crystal & space group & case & theory & remark & calculated band gap [eV] & expt. \\
\hline
Cu3AsSe4 & P-43m & - & HSE12 & - & 0.0 & Cu3AsSe4 (I-42m): band gap = 0.88 eV (298 K) \\
Fe3Si (triiron silicide) & Fm-3m & -2.4% axial strain in the [001] direction & HISS & - & 0.0 & unstrained Fe3Si (Fm-3m): band gap = 0 eV (metallic, no gap) \\
Ba4N2FI & R-3m & - & PBEsol0 & - & 2.5 & - \\
Cr2MoRu & R-3m & - & DFT-HSE06 & - & 0.0 & - \\
Y2H2SeS3 & Pm & +0.75% axial strain in the [010] direction & DD-r2SCANH & - & 3.6 & - \\
Tl2ZrF6 & P-3m1 & +3% biaxial strain in the (0001) plane, other dimensions held & DFT-HSE06 & - & 6.1 & - \\
Ge2STe3 & Cm & -0.8% biaxial strain in the (001) plane & PBEsol+D3 & - & 0.0 & - \\
Hf2N2Te & P6_3/mmc & - & HISS & - & 0.0 & - \\
Sc5Nb2O12 & C2/m & in the La5Nb2O12 lattice & DFT-PBEsol & doubtful: a missing or small moment may come from starting with too little spin, or none & 0.0 & - \\
RbNaLiP & R3m & in the RbNaLiAs lattice & HSE12s & - & 0.6 & - \\
Li3Ag & Cmmm & - & r2SCAN+D3(BJ) & - & 0.0 & - \\
Xe (xenon) & Pm-3n & - & rVV10 & - & 5.4 & Xe (solid): band gap = 9.3 eV (solid, at zero pressure) \\